Compound	Case	Method	Wiberg bond index (WBI) for the Si-O bond to the departing group	Partial charge on the central Si from IAO population analysis [e]	Leaving-oxygen IAO charge [e]
the second intermediate in the aqueous cleavage of the Si-O bond of SiF3-OH by H3PO4 with H3O⁺	3 further explicit waters, etchant at 1 mol/L, its parts already together, associative path; at this point: adduct	ωB97M-V/SMD//B3LYP-D4	0.47	2.06	-0.73